Simulation summary

Within r2SCAN+D3(BJ), epsilon-TeI4 (+2.25% uniaxial strain along [001]) (remark: doubtful) is found to have a hole mass (harmonic mean over directions) of 1.325 m_e.
Within DFT-PBEsol, Mg2CdS2Te (Cmc21) (+1.5% biaxial strain in the (001) plane) (remark: doubtful) is found to have a hole mass (harmonic mean over directions) of 1.740 m_e.
ZnN6 (C2) was studied in DFT-PBEsol, where its hole mass (harmonic mean over directions) equals 1.768 m_e and its median energy of the optical transitions equals 5.737 eV.
BiNbO4 (Cmc2_1) (+2% uniaxial strain along [100]) was studied in DFT-r2SCAN, where its hole mass (harmonic mean over directions) equals 1.407 m_e, its energy relative to the unstrained cell equals 4.829 meV/atom and its uniaxial stress, positive in tension equals 5.708 GPa.